DFT results

AgNCO (P21/m), As substituting for O, 1 in 8
functional: DFT (LDA)
remark: doubtful: it includes the strain energy of another functional's geometry
substitution energy: 2.02 eV

InGa5N5Sb (#156), neutral point defect F_i, 36-atom simulation cell, with respect to the elemental phases
functional: r2SCAN+SOC
remark: doubtful: it includes the strain energy of another functional's geometry
formation energy: -3.90 eV

(100) YZnRhGe2 surface (#119), 6.0 Å thick layer
functional: hybrid DFT (HSE06)
remark: doubtful
density of states within about 0.2 eV of the Fermi level: 0.417 states/eV per atom

WMo2VTe8 (#156)
functional: DFT (r2SCAN)
largest spin moment on one atom: 1.239 μB

Sb2Se3, 2D slab
functional: hybrid DFT (HSE06)
ionization energy: 5.37 eV

(11-20) CsRbZn2P2 surface (#164), 10.2 Å thick layer
functional: DFT (LDA)
remark: doubtful: it includes the strain energy of another functional's geometry
surface energy: 0.49 J/m2

Ta2W3Mo2, (10-11)-oriented film, around 11 Å in thickness, indices relative to the ordered structure's axes, outermost Ta exchanged for Al
functional: DFT (LDA)
work function: 4.34 eV

(001) AgCu3 surface (#74), 14.7 Å thick layer
functional: hybrid DFT (HSE06)
work function: 4.39 eV